DFT results

LDA (VWN) predicts that CsCrSe2 in R-3m has a maximum spin magnetic moment on a single atom of 2.897 μB.